{"formula": "Co3F8Li4O", "sg": "Cm", "xc": "PBEsol+U", "largest single-site spin moment (m_max) [μ_B]": 2.720}
{"formula": "Se5Te", "sg": "P1", "case": "Sb_Se (site 3 of 5), 1 in 25", "xc": "PBEsol", "energy of substitution [eV]": -0.08}
{"formula": "HfN3Zr2", "sg": "I4/mmm", "case": "(001) surface plane, 13.7 Å film", "xc": "r2SCAN", "remark": "doubtful: it includes the strain energy of another functional's geometry", "E_surf [J/m2]": 1.72}
{"formula": "MnP-type GeRh", "case": "(001) surface plane, 9.7 Å film", "xc": "r²SCAN+SOC", "E_vac − E_F [eV]": 4.67}
{"formula": "TaTe2", "sg": "P63/mmc", "case": "2D sheet, 5 layers", "xc": "PBE+D3(BJ)", "cleaving energy [J/m2]": 0.71}
{"formula": "CaSn3SeS3", "sg": "P4/mmm", "xc": "r2SCAN", "heat of formation [eV per atom]": -0.91}
{"formula": "AlNZr2 MAX phase", "case": "(10-10) surface plane, 14.0 Å film", "xc": "PBEsol", "average nearest-neighbour interatomic distance [Å]": 2.389, "z_max − z_min of the slab's atomic positions [Å]": 12.52, "shortest interatomic distance d_min [Å]": 2.181}
{"formula": "rock salt NZr", "case": "O_N, 1 in 27", "xc": "LDA", "remark": "doubtful: it includes the strain energy of another functional's geometry", "energy of substitution [eV]": -1.52}
{"formula": "PdPtTa4S4Se8", "case": "sheet", "xc": "r²SCAN+rVV10", "remark": "doubtful: it includes the strain energy of another functional's geometry", "enthalpy of mixing from the two-dimensional end members PdTa2S2Se4 and PtTa2S2Se4 of the same structure type [meV per atom]": -0.668}
{"formula": "TiTaSi2", "sg": "R-3m", "case": "neutral Si vacancy, 28-atom cell", "xc": "PBE", "average DOS within approximately ±0.4 eV of the Fermi level [states/eV per atom]": 0.503}
{"formula": "HfZr2SiO8", "sg": "I-4", "case": "neutral O interstitial, 24-atom cell, from the pure elements", "xc": "MACE-MPA-0 (machine-learned potential)", "defect formation energy [eV]": 2.03}
{"formula": "BrClPb", "case": "2D sheet", "xc": "PBE", "ionization energy [eV]": 7.12}
{"formula": "K5Ba2Sb3", "sg": "I4/mmm", "xc": "r²SCAN+D3(BJ)-ATM", "remark": "doubtful: it includes the strain energy of another functional's geometry", "heat of formation [eV per atom]": -0.79}
{"formula": "tetragonal AgGaS2", "case": "Vac_Ag^0, 32-atom cell", "xc": "PBE", "remark": "doubtful", "net spin magnetization integrated over the cell [μ_B]": 0.041, "largest single-site spin moment (m_max) [μ_B]": 0.003}
{"formula": "Sn3S4Se2", "sg": "Cm", "case": "sheet, 2 layers", "xc": "vdW-DF-cx", "calculated band gap E_g [eV]": 0.92}
{"formula": "BaCaO6PbW", "sg": "I-4", "xc": "r²SCAN+rVV10", "hole effective mass (harmonic mean over directions) [m0]": 1.368, "highest Gamma-point phonon wavenumber of the calculated cell [1/cm]": 828.1}